Calculations on Mg-doped rutile TiO2 with 1 Mg replacing Ti and 1 O vacancy per 16 formula units (lowest-energy configuration found, relaxed to zero stress, space group Cm) with r2SCAN+rVV10 (remark: not checked against measurements) yield a fraction of O character at the top of the valence band of 0.98, a normalized projection of the CBM onto Ti atoms of 0.95 and a normalized projection of the CBM onto O atoms of 0.05. With a collision-limit estimate on ωB97M(2)//PBE0-D3(BJ) with Lindemann falloff, we obtain for the gas-phase reaction Mo((CH3)3CN)2Cl2 → Mo((CH3)3CN)Cl2 + (CH3)3CN (remark: not checked against measurements; a species has a lower, rearranged form) a decadic logarithm of the maximum rate coefficient in s⁻¹ at 300 °C in 100 Pa of N2 of -20.5. Calculations on H interstitial near the m-HfO2(001)/a-SiO2 interface (depth of 1.6 Å in amorphous SiO2 from interface 1, 1 O neighbor(s) in charge state +1, 1 Si neighbor(s) in charge state -1) with r²SCAN (remark: one site in one model; includes a wider rearrangement of the stack; the same calculation in HSE06 missed its lab check) yield a height of the +1/-1 charge-state transition level above the valence band maximum of monoclinic HfO2 of 3.46 eV. Calculations on the mean spectrum of 8 random O atoms in amorphous indium gallium zinc oxide with an atomic ratio of In:Ga:Zn = 4:2:3 (defect-free quenched configuration #2, spectral broadening 1 eV, measured ZnO peak used as the energy calibration standard) with r2SCAN with half a core hole (remark: not checked against measurements; a learned potential made the glass) yield a σ_peak (O K-edge absorption, 1st of 2 peaks) of 0.88 Mb and an oxygen K-edge photoabsorption cross section at peak 2 of 2 of 0.88 Mb. Calculations on Al(CH3)_ads + H_ads → Al_ads + CH4_ads on aluminum-terminated RuAl(100) with r2SCAN+rVV10//rev-vdW-DF2 (remark: this method puts whole depositions too far uphill) yield a ΔrE for separately adsorbed species of -0.29 eV. Calculations on WO2Cl2 adsorbed on α-cristobalite SiO2(101) with 4.9 × 10¹⁴ single silanols per cm² (associative (non-dissociative) adsorption at 0.61 nm⁻²) with HSE06-D3//r2SCAN+rVV10 (remark: the same calculation in r2SCAN+rVV10 missed its lab check) yield an adsorption energy (negative if bound) of -0.99 eV. With HSE06, we obtain for a Fe–B defect pair (Fe_i–B_Si) in Si (charge 0, spin 3/2, about C3v symmetry, nucleus: Si with 1 B at 2.07 Å and 3 Si at 2.39 Å, 4.33 Å from the atom with the most spin) an atomic spin population (Voronoi partitioning) of 0.012 electrons, a Ns↑ − Ns↓ in the atom's PAW sphere of 0.005 electrons and a net p-electron spin within the atom's projector augmented-wave sphere of 0.006 electrons. Calculations on a P substitutional on O (PO) in monoclinic HfO2 [P21/c, No. 14] (charge +2, spin 1/2, on the O site with 3 Hf at a mean 2.08 Å, about C1 symmetry, nucleus: O with 4 Hf at 2.04 to 2.27 Å, 2.55 Å from the atom with the most spin) with r2SCAN on HSE06 geometries (remark: this charge is never the stable one) yield a ¹⁷O quadrupole coupling constant of -1.34 MHz and an atomic spin population (Voronoi partitioning) of 0.024 electrons. With RPBE//r2SCAN+rVV10, we obtain for the reaction SiH3* → SiH2* + H* (decomposition of an adsorbed fragment; the group's H moves to a surface C atom that is two bonds from its site) at two neighbouring top atoms (C-SiH3 and bare C) on otherwise H-covered 4H-SiC(000-1) (slab model with a 0.98 nm² lateral cell) (remark: not checked against measurements) a reaction energy ΔE of -0.46 eV. Calculations on gaseous IrCp(CO)(SMe2) (name: carbonyl(cyclopentadienyl)(dimethyl sulfide)iridium) with ωB97M-V//ωB97X-D3(BJ) (remark: not checked against measurements; the ion is at best metastable) yield a VDE of the anion (dissociated into weakly bound fragments) of 2.01 eV. With B3LYP-D4/C-PCM with 12 explicit outer waters, we obtain for the OsO4(OH)2²⁻ ion in water solution (six-coordinate octahedral, total spin 0) a d_avg(Os=O) of 1.755 Å, an average Os–OH bond length of 2.146 Å, an average number of solute–outer water hydrogen bonds with the solute as donor of 0.0 and an average number of HBs accepted from the outer solvating waters of 7.7. Calculations on the gas-phase dissociative electron attachment e⁻ + AsH2(tBu) → AsH(tBu)⁻ + H with CCSD(T)//ωB97X-D3(BJ) (remark: not checked against measurements) yield a thermochemical threshold at 0 K of 1.97 eV. Calculations on the aqueous conversion of [AsO2(HO2)(OH)]⁻ (tetrahedral, singlet, ligand bound by 1 O, protonated at O) to [As(HO2)(OH)5]⁻ (octahedral, singlet, ligand bound by 1 O, protonated at O) (balanced by liquid water; ligand, in any protonation state: peroxide) with ωB97M-V/SMD//B3LYP-D4 with 12 explicit outer waters and a learned potential's vibrations (remark: not checked against measurements; unsure by about 10 kJ/mol) yield a Gibbs energy change under standard-state conditions at 25 °C of 25.0 kJ/mol. Calculations on the reaction B2H6 → B2H6* (in which its B-H bond parts) on a-Al2O3 slab with 7.2 surface OH per nm² (1.11 nm² slab cell, gas phase at 10 Pa) with transition-state theory on HSE06-D3(BJ)//r2SCAN+rVV10 (remark: r2SCAN+rVV10 missed its lab check on sticking probabilities; one patch of a glass that a learned potential made; other bonds change too; the slab has a lower form; with estimated vibrations) yield a lg(k_rev/s⁻¹), T = 250 °C of 4.5. Calculations on Re randomly substituted for Al in AlRe2 [I4/mmm, No. 139] (6.2 defects per 100 lattice sites, i.e. 19% of the Al sublattice) with PBEsol yield a typical Al–Al NN distance of 2.94 Å, a typical distance d(Al–Re) to the closest Re atom of 2.62 Å and a typical Re–Re NN distance of 2.62 Å. Calculations on the elementary step Al(N(CH3)2)2* + Ti(CH3)Cl3* → Al(N(CH3)2)2Cl* + Ti(CH3)Cl2* on γ-TiAl(110) with Al termination with rev-vdW-DF2 (remark: close to its periodic image, so may depend on the cell's size) yield a breaking Ti-Cl bond distance at the TS of 3.87 Å, a r(Al···Cl) of the newly forming bond in the transition structure of 3.10 Å, a magnitude of the imaginary vibrational wavenumber at the saddle point, slab kept rigid of 81 cm⁻¹, a net Bader charge of the adsorbate at the transition state of -2.54 e and a ZPE difference between transition state and initial state of -0.01 eV.